DFT results

IrAlSi (iridium aluminum silicide) (Pmn21, orthorhombic) by r2SCAN meta-GGA => interband ε2 (0.5 eV) 26, interband ε2 (0.75 eV) 11, interband ε2 (1 eV) 9.8, interband ε2 (1.25 eV) 14, interband ε2 (1.5 eV) 8.3, interband ε2 (2 eV) 9.1
orthorhombic thulium chromite by r2SCAN+U => elastic constant (C44) 91.2 GPa, elastic constant (C55) 127 GPa, elastic constant (C66) 128 GPa
Fr2Mg2S3 (francium magnesium sulfide) (C2/m, monoclinic) by r2SCAN+rVV10 => nearest neighbours (Mg–S) 2.37 Å, nearest neighbours (Fr–S) 3.43 Å
Ti3MoZn (Cmcm) by r2SCAN meta-GGA => width of hyperbolic range 0.00 eV, mean interband ε2 from 800 to 2500 nm 54
CClF3 (Cmc21) by r2SCAN+rVV10 => field gradient Vzz (C) -1.15 ×10²¹ V/m², field gradient's asymmetry (C) 0.02, field gradient Vzz (Cl) 38.7 ×10²¹ V/m², field gradient's asymmetry (Cl) 0.01, quadrupole coupling size (Cl) 76.4 MHz, highest NQR line (Cl) 38.2 MHz
KAu3Te2 (potassium gold telluride) (P-3m1, trigonal) by r2SCAN+rVV10 shifted to the HSE06 gap => refractive index at long wavelengths 2.88, electronic permittivity 8.29, refractive index at 589 nm 3.58, birefringence at long wavelengths 0.045, birefringence at 589 nm 0.451, onset of direct absorption at 1 per μm 1.96 eV
Ba5SnGe2 (barium tin germanide) (I4/mcm, tetragonal) by r2SCAN meta-GGA => volume 40.2 Å³ per atom
Ca2Fe2Ge2C (C2/m, monoclinic) by HSE06 hybrid DFT => calculated band gap 0.15 eV
intermetallic Sc5Mg2Pd2Au (P4/mbm, tetragonal) by r2SCAN meta-GGA => mean Bader charge (Sc) 1.40 e, mean Bader charge (Mg) 0.62 e, mean Bader charge (Pd) -2.85 e, mean Bader charge (Au) -2.52 e
intermetallic La3ScZn4 (P4/mmm, tetragonal) by r2SCAN meta-GGA => width of hyperbolic range 0.00 eV, mean interband ε2 from 800 to 2500 nm 43
Co2VS3 (cobalt vanadium sulfide) (P21/m, monoclinic) by r2SCAN+rVV10 => volume 16.9 Å³ per atom
α-trizinc diphosphate by r2SCAN meta-GGA => field gradient Vzz (P) 1.96 ×10²¹ V/m², field gradient's asymmetry (P) 0.83
Cs3BaMn2F9 (cesium barium manganese fluoride) (P-3m1, trigonal) by r2SCAN+U => nearest neighbours (Mn–F) 2.10 Å, nearest neighbours (Ba–F) 2.53 Å, nearest neighbours (Cs–F) 3.13 Å
ScHfPSe (R3m) by r2SCAN meta-GGA => mean Bader charge (Sc) 1.55 e, mean Bader charge (Hf) 1.79 e, mean Bader charge (P) -1.99 e, mean Bader charge (Se) -1.35 e
KHg2InBr8 (P-1) by r2SCAN+rVV10 => nearest neighbours (Hg–Br) 2.54 Å, nearest neighbours (In–Br) 2.60 Å, nearest neighbours (K–Br) 3.20 Å
intermetallic Sr4Pt3Zn (Pmm2, orthorhombic) by r2SCAN meta-GGA => volume 27.5 Å³ per atom
Pb4Zr2Sb2O13 (Imm2) by r2SCAN meta-GGA => distance to the next valence band 0.05 eV
perovskite RbUO3 by HSE06 hybrid DFT => calculated least direct gap 3.76 eV
SrZn6Al4 (P-6m2) by r2SCAN meta-GGA => width of hyperbolic range 0.00 eV, mean interband ε2 from 800 to 2500 nm 81
Sr2LaGa11O20 (Cm) by HSE06 hybrid DFT => calculated least direct gap 4.60 eV, calculated band gap with spin-orbit coupling 4.56 eV
SrPaMo2O8 (strontium protactinium molybdenum oxide) (I-4, tetragonal) by r2SCAN+U shifted to the HSE06 gap => refractive index at long wavelengths 2.52, electronic permittivity 6.33, refractive index at 589 nm 2.51, birefringence at long wavelengths 0.103, birefringence at 589 nm 0.629, onset of direct absorption at 1 per μm 1.42 eV
intermetallic Ti4ZnGa3 (Fmmm, orthorhombic) by r2SCAN meta-GGA => elastic constant (C11) 195 GPa, elastic constant (C12) 106 GPa, elastic constant (C13) 78.5 GPa, elastic constant (C22) 173 GPa, elastic constant (C23) 104 GPa, elastic constant (C33) 198 GPa
Tl5Nb2S4Br9 (Immm, orthorhombic) by r2SCAN+rVV10 => elastic constant (C11) 42.6 GPa, elastic constant (C12) 12.6 GPa, elastic constant (C13) 11.2 GPa, elastic constant (C22) 34.3 GPa, elastic constant (C23) 25.7 GPa, elastic constant (C33) 38.0 GPa
tri-alpha-PbO2-type zinc tantalate by r2SCAN shifted to the HSE06 gap => onset of direct absorption at 1 per μm 4.93 eV, calculated onset above band gap 0.24 eV, onset of direct absorption at 10 per μm 5.33 eV, direct absorption at 589 nm 0.00 per μm, efficiency of an ideal solar cell 0.5 μm thick by direct absorption 0.0 %